With r2SCAN meta-GGA, we obtain for NbMoBC (space group #63) a shear modulus G of 206 GPa and a Young's modulus of 506 GPa. With r2SCAN meta-GGA, we obtain for La2AgPO2 (space group #156) a shear modulus G of 19 GPa and a Young's modulus of 54 GPa.